Computed values

CH3CHO* → CH2CHO* + H* on Cu(111) | harmonic transition-state theory on RPBE//rev-vdW-DF2 (remark: the reactant is unbound in this method, so this means little) | log10 of the forward rate constant in s⁻¹ (200 °C): -2.5 | log10 of the forward rate constant in s⁻¹ (300 °C): -0.1 | log10 of the forward rate constant in s⁻¹ (400 °C): 1.7
dissociation of adsorbed SiH2OCH(CH3)2 into adsorbed SiHOCH(CH3)2 and adsorbed H on the Si-terminated (021) surface of C49-TiSi2 (indexed with a < c < b) | harmonic transition-state theory on optB88-vdW//rev-vdW-DF2 (remark: the same calculation in rev-vdW-DF2 missed its lab check on barriers) | log10 of the forward rate constant in s⁻¹ (200 °C): 7.9 | log10 of the forward rate constant in s⁻¹ (300 °C): 8.7 | log10 of the forward rate constant in s⁻¹ (400 °C): 9.4